Simulation summary

α-Al₂O₃(0001) after hydroxylation, with 5.1 OH/nm² in terminal and 5.1 OH/nm² in bridging positions, surface O atom (bonded to 3 Al; 2.5 Å below the adsorbate-free surface's top heavy atom) beside intact adsorbed aniline, coverage = 0.73/nm2 by r2SCAN+rVV10 (remark: at best metastable, as a reacted form is lower; a bond of the surface opens) → d_min(O–Al) 1.73 angstrom, longest O–Al bond 1.83 angstrom